Simulation summary

Compound & Symmetry & Method & Bulk modulus [GPa] \\
\hline
GaPd₃Ca₂ & R3̄m & hybrid DFT (HSE06) & 87 \\